Formula, Symmetry, Method, Remark, Result
Si6H16O4P2, P-1, r²SCAN+D3(BJ), doubtful, m_e* 0.70 mₑ
U2Pt2In, P4/mbm, DFT-PBEsol, not the ground state, mean density of states in a window of roughly ±0.2 eV centred on E_F 2.653 states/eV per atom; spin polarisation in the vicinity of the Fermi level 66.83 %; largest atomic spin magnetic moment 1.518 Bohr magnetons